{"compound": "GaAlN2", "space_group": "P3m1", "system": "(11-20) surface, 4.7 Å film", "method": "HSE06@PBE", "CBM depth below vacuum [eV]": 3.47}